First-principles data

diamond (C), Mg_C–N_C complex, charge +1, spin 1, about C3v symmetry, nucleus: C with 4 C at 1.53 to 1.54 Å, 3.7 Å from the atom with the most spin, mean of 6 alike | HSE06 | isotropic ¹³C hyperfine coupling a: 2.59 MHz | axial ¹³C hyperfine coupling b (A∥ = a + 2b): 0.80 MHz | net spin on the atom (in its Voronoi cell): 0.009 electrons | net s spin on the atom (in its PAW sphere): 0.001 electrons | net p spin on the atom (in its PAW sphere): 0.006 electrons
4H-CSi, Cd_Si, 4H polytype, charge -1, spin 1/2, on the hexagonal site of Si, about C1 symmetry, nucleus: C with 3 Si at 1.84 to 1.85 Å and 1 Cd at 2.22 Å, with the most spin | r2SCAN on HSE06 geometries (remark: in a test radical the isotropic part was over 25% off the all-electron value) | isotropic ¹³C hyperfine coupling a: 67.8 MHz | axial ¹³C hyperfine coupling b (A∥ = a + 2b): 42.0 MHz
diamond cubic Si (space group Fd-3m), Bi on Si's site next to C on Si's site, charge 0, spin 1/2, about C3v symmetry, nucleus: C with 3 Si at 1.93 Å and 1 Bi at 2.60 Å, part of the defect and with the most spin | PBEsol on HSE06 geometries | isotropic ¹³C hyperfine coupling a: 73.8 MHz | axial ¹³C hyperfine coupling b (A∥ = a + 2b): 18.3 MHz | net spin on the atom (in its Voronoi cell): 0.213 electrons
HfZrO4 (space group Pc), C on O's site next to Mg on Hf's site, polar orthorhombic phase, Hf and Zr in alternate (001) planes, charge +1, spin 1/2, on the O site with 2 Hf and 1 Zr at a mean 2.11 Å, about C1 symmetry, nucleus: C with 2 O at 1.38 to 1.41 Å, 1 Mg at 2.23 Å and 1 Hf at 2.26 Å, part of the defect and with the most spin | r2SCAN on HSE06 geometries (remark: this charge is never the stable one; in a test radical the isotropic part was over 25% off the all-electron value) | isotropic ¹³C hyperfine coupling a: 124 MHz | axial ¹³C hyperfine coupling b (A∥ = a + 2b): 63.3 MHz